First-principles data

formula & space group & case & theory & remark & result \\
\hline
CaFe4Sb12 & Im-3 & - & DFT (PBE) & - & volume per atom 23 Å³/atom \\
CuNbO2S & Cc & - & DFT (PBEsol) & - & volumetric mass density 5.566 g cm⁻³; ⟨d$_{NN}$⟩ 1.995 Å; cell parameter a 9.407 Å; length of lattice vector b 5.411 Å; cell length c 6.670 Å; ∠(a, c) of the conventional cell 129.2 degrees \\
MoCuCo2 & P4/mmm & - & DFT (PBE) & without LO-TO splitting & highest-frequency Γ mode without LO–TO splitting 263 1/cm \\
Ba$_{2}$BiTaS$_{6}$ & Fm$\bar{3}$m, no. 225 & - & DFT (PBE) & - & formation energy from the elements -1.2 eV atom⁻¹ \\
MoWO5 & I4mm & - & PW91 & - & formation energy from the elements -2.0 eV atom⁻¹ \\
WSSe & P3m1, no. 156 & biaxially strained by +0.8% in the (0001) plane & GFN1-xTB (tight binding) & - & reciprocal of the direction-averaged inverse hole effective mass 0.740 m0; energy relative to the unstrained structure 1.566 meV per atom; mean in-plane stress (negative in compression) 1.727 GPa \\
MnAs$_{2}$P$_{2}$ & C2/c, no. 15 & - & DFT (PBE) & - & formation energy from the elements -0.2 eV atom⁻¹ \\
CoSBr & Pmmn, no. 59 & lattice fixed to that of RhSBr & optB88-vdW & - & density of states at the Fermi energy 0.230 states/eV per atom \\
Ni$_{6}$GaBi & Pmm2, no. 25 & - & DFT-LDA & - & volume per atom 12 Å³/atom \\
ReMoN$_{2}$O$_{2}$ & Pc, no. 7 & - & DFT-LDA & doubtful: it includes the strain energy of another functional's geometry & formation energy from the elements -1.2 eV atom⁻¹ \\
RuNiSi$_{4}$ & R$\bar{3}$m, no. 166 & - & DFT-LDA & - & average DOS within approximately ±0.2 eV of the Fermi level 0.343 states/eV per atom \\
Y2Al3N5 & R-3m & - & AM05 & - & formation energy from the elements -1.4 eV atom⁻¹ \\